{"formula": "Mg₂Cd₂S₃Te", "sg": "R3m, No. 160", "case": "Vac_Cd⁰ center (site 1 of 2), supercell of 32 atoms", "xc": "r2SCAN+D3(BJ)", "remark": "doubtful", "net spin magnetisation per cell [μB]": 0.301, "highest spin moment of any atom [μB]": 0.144}
{"formula": "Mg₃Cd₃S₂Se₄", "sg": "P3m1, No. 156", "case": "Al_Cd center (next to 3 S and 1 Se), 1 in every 12 substituted", "xc": "GGA-PBEsol", "remark": "doubtful: the moment doesn't fit the electron count, so bands are partly filled on this k-mesh", "net spin magnetisation per cell [μB]": 0.556, "highest spin moment of any atom [μB]": 0.035}
{"formula": "LuH2O2Cl", "sg": "P21/m", "case": "neutral Lu vacancy, 24-atom cell", "xc": "WC", "net spin magnetisation per cell [μB]": 3, "highest spin moment of any atom [μB]": 1.204}
{"formula": "two-layer pseudowollastonite (calcium metasilicate)", "sg": "C2/c, No. 15", "case": "Nb_Si center (site 1 of 2), 1 in every 6 substituted", "xc": "mTASK", "net spin magnetisation per cell [μB]": 1}
{"formula": "Ac₂SiBr₂", "case": "Vac_Br⁰ center in a sheet, supercell of 35 atoms", "xc": "r2SCAN+D4", "remark": "doubtful", "net spin magnetisation per cell [μB]": 0.500, "highest spin moment of any atom [μB]": 0.010}
{"formula": "trirutile magnesium tantalate", "case": "C_O center (site 1 of 2), 1 in every 24 substituted", "xc": "GGA-PBEsol", "net spin magnetisation per cell [μB]": 2, "highest spin moment of any atom [μB]": 1.001}
{"formula": "L21 Co₂FeSi", "case": "Pd_Fe center, 1 in every 8 substituted", "xc": "TASK", "remark": "doubtful", "net spin magnetisation per cell [μB]": 42.16}
{"formula": "Mg₃GaAlN₄", "sg": "Cc, No. 9", "case": "Vac_Mg⁰ center (site 3 of 3), supercell of 36 atoms", "xc": "SCAN+rVV10", "remark": "doubtful", "net spin magnetisation per cell [μB]": 0.003}
{"formula": "VGaO3", "sg": "P63/mmc", "case": "Ti substituting for Ga, 1 in 8", "xc": "r2SCAN meta-GGA", "net spin magnetisation per cell [μB]": 17, "highest spin moment of any atom [μB]": 1.838}
{"formula": "FeSi₂ (iron disilicide)", "sg": "Cmce, No. 64", "case": "vanadium dopant on a Fe site (site 2 of 2), 1 in every 16 substituted", "xc": "GGA-PBEsol", "remark": "doubtful: the moment doesn't fit the electron count, so bands are partly filled on this k-mesh", "net spin magnetisation per cell [μB]": 0.769, "highest spin moment of any atom [μB]": 0.136}
{"formula": "SrMnCr₂O₈", "sg": "P3̄, No. 147", "case": "vanadium dopant on a Cr site, 1 in every 6 substituted", "xc": "r2SCAN+rVV10", "remark": "not the ground state", "net spin magnetisation per cell [μB]": 14, "highest spin moment of any atom [μB]": 3.721}
{"formula": "Rb₂TeN₂", "sg": "C2/c, No. 15", "case": "Vac_Rb⁰ center, supercell of 30 atoms", "xc": "r2SCAN meta-GGA", "net spin magnetisation per cell [μB]": 1, "highest spin moment of any atom [μB]": 0.205}
{"formula": "VNbO₄", "sg": "Pmma, No. 51", "case": "Va_O⁰ center (next to 2 Nb and 1 V), supercell of 24 atoms", "xc": "HISS", "net spin magnetisation per cell [μB]": 4, "highest spin moment of any atom [μB]": 1.474}
{"formula": "Co2PdNi", "sg": "P-6m2", "case": "neutral C interstitial, 36-atom cell", "xc": "SCAN+rVV10", "remark": "doubtful", "net spin magnetisation per cell [μB]": 42.24}
{"formula": "ZrGeSSe₃", "sg": "Cmc2₁, No. 36", "case": "Ta_Zr center, 1 in every 6 substituted", "xc": "TM", "remark": "doubtful: the moment doesn't fit the electron count, so bands are partly filled on this k-mesh", "net spin magnetisation per cell [μB]": 0.545, "highest spin moment of any atom [μB]": 0.255}
{"formula": "RuRhCo", "sg": "P3m1, No. 156", "case": "Rh_Ru⁰ center, supercell of 27 atoms", "xc": "r2SCAN meta-GGA", "remark": "doubtful", "net spin magnetisation per cell [μB]": 19.71}
{"formula": "3R-gallium selenide", "case": "Fe_Se center (site 2 of 2), 1 in every 14 substituted", "xc": "r2SCAN+rVV10", "net spin magnetisation per cell [μB]": 2, "highest spin moment of any atom [μB]": 2.658}
{"formula": "monoclinic AgCNS", "case": "Sb_S center, 1 in every 8 substituted", "xc": "GGA-PBEsol", "net spin magnetisation per cell [μB]": 1, "highest spin moment of any atom [μB]": 0.102}
{"formula": "MnPd₁₄Au", "sg": "P4/mmm, No. 123", "case": "Cd_Pd center (site 3 of 5), 1 in every 28 substituted", "xc": "HSE06 hybrid DFT", "remark": "doubtful", "net spin magnetisation per cell [μB]": 17.45}
{"formula": "ordered Mg₀.₇₅Zn₀.₂₅O", "sg": "C2/c, No. 15", "case": "Vac_Mg⁰ center (site 1 of 2), supercell of 32 atoms", "xc": "r2SCAN+D4", "net spin magnetisation per cell [μB]": 1.998, "highest spin moment of any atom [μB]": 0.226}
{"formula": "Ba2CuO2F", "sg": "R-3m", "case": "Ni substituting for Cu, 1 in 7", "xc": "PBEsol+U", "net spin magnetisation per cell [μB]": 1, "highest spin moment of any atom [μB]": 0.893}
{"formula": "chalcopyrite magnesium silicon phosphide", "case": "Nb_Mg center, 1 in every 10 substituted", "xc": "AK13", "net spin magnetisation per cell [μB]": 0.995, "highest spin moment of any atom [μB]": 0.733}
{"formula": "ilmenite-type magnesium titanate", "case": "Fe_Ti center, 1 in every 8 substituted", "xc": "B1WC", "remark": "doubtful: the run may have ended in a false, metastable or unconverged electronic or spin state", "net spin magnetisation per cell [μB]": 2, "highest spin moment of any atom [μB]": 1.931}
{"formula": "Ba₂HfS₄", "sg": "P2₁/m, No. 11", "case": "As_S center (site 1 of 3), 1 in every 16 substituted", "xc": "TM", "net spin magnetisation per cell [μB]": 1, "highest spin moment of any atom [μB]": 0.321}